{"compound": "hafnium carbide (Hf₆C₅)", "space_group": "C2/m", "system": "point defect Hᵢ×, 33-atom cell, C-rich", "method": "LDA", "remark": "doubtful: it includes the strain energy of another functional's geometry", "formation energy [eV]": -1.26}
{"compound": "ZrO2", "space_group": "P42/nmc", "system": "(100) surface, 10.8 Å film", "method": "HSE06@PBE", "ionization potential [eV]": 6.98}
{"compound": "ferrite (Fe)", "system": "(111) facet, 7.3 Å film", "method": "MEAM (force field)", "surface energy [J/m2]": 2.56, "experiment": "Fe (Im-3m): mean surface energy = 2.1 J/m² (generally measured just below the melting point)"}
{"compound": "cobalt nickel silicide (CoNiSi₄)", "space_group": "I4₁/amd", "system": "(110) facet, 7.6 Å film", "method": "r²SCAN", "density of states within about 0.2 eV of the Fermi level [states/eV per atom]": 0.358}
{"compound": "Sb₂S₃", "space_group": "R3̄m", "method": "r²SCAN+D3(BJ)", "lattice constant a [Å]": 3.882, "lattice constant c [Å]": 27.77, "density [g/cm³]": 4.670, "mean distance to the nearest neighbour [Å]": 2.701, "mean spacing of the layers [Å]": 9.257, "experiment": "Sb2S3 (Pnma): density = 4.64 g/cm³ (288 to 298 K)"}
{"compound": "Hf4C3N", "space_group": "Pm-3m", "method": "PET-MAD-S 1.6 (machine-learned potential)", "bulk modulus [GPa]": 222}
{"compound": "shandite-type Ni₃In₂S₂", "method": "PBE", "density of states within about 0.4 eV of the Fermi level [states/eV per atom]": 0.488}
{"compound": "rock salt NaBr", "system": "(110) facet, 8.5 Å film", "method": "PBE+D4", "surface energy [J/m2]": 0.33, "experiment": "NaBr (Fm-3m): surface energy = 0.178 J/m² ((001) face, extrapolated to 0 K, cleavage or contact angle)"}
{"compound": "rhombohedral alite (Ca₃SiO₅)", "system": "point defect Vac_Ca× (site 1 of 3), 27-atom cell, from the pure elements", "method": "r²SCAN", "formation energy [eV]": 8.24}
{"compound": "orthorhombic BaF₂", "system": "(001) facet, 16.0 Å film", "method": "revPBE", "remark": "doubtful: it includes the strain energy of another functional's geometry", "surface energy [J/m2]": 0.30, "experiment": "BaF2 (fluorite, Fm-3m): surface energy = 0.28 J/m² (controlled cleavage)"}
{"compound": "Bi3Se4", "space_group": "R-3m", "system": "neutral N interstitial, 28-atom cell, Bi-rich", "method": "r²SCAN+D3(BJ)", "formation energy [eV]": 2.06}
{"compound": "Bi2O2Te", "space_group": "I4/mmm", "system": "(101) surface, 7.6 Å film", "method": "PBEsol", "ionization potential [eV]": 4.17}